Computed values

compound; case; method; remark; result
amorphous Zn2SiO4; reaction Si-O + HCl → Si-Cl + H-O of one molecule with one Si-O bond, at one 1.65 Å bond picked as typical, with the attacked Si bonded to 4 O, and the leaving O to 1 Si and 2 Zn at angles of 117° and 134° to the bond; r2SCAN+rVV10; "a learned potential made the glass; other bonds change too; the molecule splits at another bond first; the attacked bond doesn't fully break"; zero-point correction to the reaction energy (from the free gas and the empty glass) 0.14 eV
Si(110):H (1 H per top Si); etch step F2(g) → F (on a further H) + F (on a further Si), with the surface's Si-H parted, which frees HF (the first reaction of F2 near the Si-H end group's bond of (*Si)(*SiH)2SiH), periodic slab with a lateral area of 1.25 nm²; r2SCAN+rVV10; -; zero-point correction to the reaction energy (from the separated reactants to the product) 0.06 eV
amorphous SiBCN with 8 at.% H (Si28B24N54C8H10 model); reaction B-C + HBr → B-Br + H-C of one molecule with one B-C bond, one 1.63 Å bond picked for low TS energy, with 2 N and 1 C on the attacked B and 3 B and 1 Si on the leaving C, whose other bonds make 99°, 117° and 120° with the reacting bond; r2SCAN+rVV10; "the glass is a bond-switching model; this glass's gap and easiest reactions may be those of defects; the molecule splits at another bond first"; zero-point correction to the reaction energy (from the free gas and the empty glass) 0.16 eV
(111) surface of germanium with one Br atop every top-layer Ge atom; "etch step F2(g) → 2 F (together on the site's own Ge), with the surface's Ge-Ge (the named bond) and Ge-Ge (the named bond) parted, which frees GeBr2F2 (the first reaction of F2 near the Ge-Ge back bond of (*Ge)2GeBr2; once the site has reacted with 1 Br2), lateral cell area of 1.25 nm²"; r2SCAN+rVV10; "an adsorbed atom starts beneath the surface; includes the strain of a crowded layer"; zero-point correction to the reaction energy (from the separated reactants to the product) 0.05 eV
bare AlN (10-10) surface; "reaction CBr4(g) → CBr3* + Br* (dissociative adsorption; CBr3 goes to the Al atom and Br to the N atom) at two bonded surface atoms (bare Al and bare N), periodic cell with a 1.23 nm² cross section"; r2SCAN+rVV10; a much lower form of the product may exist; zero-point correction to the reaction energy (from the separated reactants to the product) -0.01 eV
clean Si(001)-2×1, with its top layer of Sb; reaction 2 Sb (top layer) → Sb2(g) + a dimer vacancy (desorption of a group V dimer) at the two atoms of one dimer (bare Sb and bare Sb), 2.36 nm² cell; r2SCAN+rVV10; for the first to leave a perfect terrace; zero-point correction to the reaction energy (to the separated products) -0.07 eV
a-Si2N2O slab carrying 1.7 NH2, 3.4 OH and 3.4 NH per nm² of surface; "etch step (*NH)(*O)Si(OH)2 + H2O(g) → (*NH)Si(OH)3 + *OH (H2O breaking the Si-O back bond; once the site has reacted with 1 H2O), reaction site: Si, initial bonds to O: 1.62, 1.63 and 1.66 Å, to N: 1.71 Å, bond broken: 1.66 Å, cell area: 1.18 nm²"; r2SCAN+rVV10; "its edge-sharing tetrahedra may be unusually reactive; one patch of a glass that a learned potential made; one site of one small amorphous model; the surface is metastable, as it has a lower form"; zero-point correction to the reaction energy (from the separated reactants to the product) 0.04 eV
amorphous Zr2Al2O7 network; reaction Al-O + H2 → Al-H + H-O of one molecule with one Al-O bond, for cleavage of an individual 1.86 Å Al–O bond chosen for a low-lying transition state, target Al bearing 5 O, departing O shared by 2 Al and 2 Zr at 90°, 132° and 140° to that bond; r2SCAN+rVV10; "a learned potential made the glass; other bonds change too"; zero-point correction to the reaction energy (from the free gas and the empty glass) 0.25 eV
amorphous ZnSnO3 network; reaction Sn-O + NH3 → Sn-NH2 + H-O of one molecule with one Sn-O bond, single site picked for low TS energy, d(Sn–O) = 1.96 Å, attacked Sn coordination 5 O, leaving O coordination 1 Sn + 2 Zn, angles to the bond at that O = 110°, 112°; r2SCAN+rVV10; "a learned potential made the glass; other bonds change too; the attacked bond doesn't fully break; includes a lasting rearrangement of the glass"; zero-point correction to the reaction energy (from the free gas and the empty glass) 0.13 eV
amorphous HfO2 surface with an OH density of 6.7 nm⁻²; "reaction O-H* + O-HfCl3* → (O)2HfCl2* + HCl (later ligand exchange; following O-H* + HfCl4 → O-HfCl3* + HCl; the grafted Hf is bonded to one O and one OH of the surface), 1.19 nm² slab cell"; r2SCAN+rVV10; "may be largely strain; one patch of a glass that a learned potential made"; zero-point correction to the reaction energy (to the separated products) -0.13 eV
(110)-oriented GaSb with a clean surface; "etch step (*Sb)2GaF → the surface without it + GaF(g) (GaF leaving; once the site has reacted with 1 HF), lateral cell area of 1.58 nm²"; r2SCAN+rVV10; -; zero-point correction to the reaction energy (to the separated products) -0.04 eV
bare bixbyite Y2O3(111); etch step Br2(g) → Br (on 1 O) + Br (on 3 Y) (Br2 breaking its Br-Br bond), 1.94 nm² cell; r2SCAN+rVV10; -; zero-point correction to the reaction energy (from the separated reactants to the product) 0.02 eV
(100) facet of HfF4; "ligand transfer F* + Al(CH3)3 → CH3* + AlF(CH3)2, which hands CH3 to a top Hf atom (originally bonded to 6 F; already with 1 CH3 in place of as many F), lateral cell area of 1.52 nm²"; r2SCAN+rVV10; the product has a lower form; zero-point correction to the reaction energy (from the separated reactants to the separated products) 0.01 eV
(101)-oriented alpha-cristobalite SiO2 with a silanol number of 4.9 OH/nm2 (all single silanols); "reaction In-O-H* + InMe3 → In-O-InMe2* + CH4 (next cycle's ligand exchange; following O-H* + InMe3 → O-InMe2* + CH4 and then O-InMe2* + H2O → O-InMe(OH)* + CH4 and then O-InMe(OH)* + H2O → O-In(OH)2* + CH4; the grafted In is bonded to one O and one OH of the surface), periodic cell with a 1.63 nm² cross section"; r2SCAN+rVV10; "other bonds change too; the reference surface relaxed to a lower form; the starting fragment isn't quite the equation's"; zero-point correction to the reaction energy (from the separated reactants to the separated products) 0.01 eV
Cl-covered Ge(001)-2×1; reaction SiH3(g) + Cl* → SiH3Cl(g) (abstraction by a radical) at a surface Sn atom next to Ge, 2.56 nm² slab cell; r2SCAN+rVV10; -; zero-point correction to the reaction energy (from the separated reactants to the separated products) 0.10 eV
otherwise H-covered Si(001)-2×1; reaction I* + H* → HI(g) (recombinative desorption) at neighbouring atoms of two dimers in one row (Si-I and Ge-H), 2.36 nm² cell; r2SCAN+rVV10; -; zero-point correction to the reaction energy (to the separated products) -0.08 eV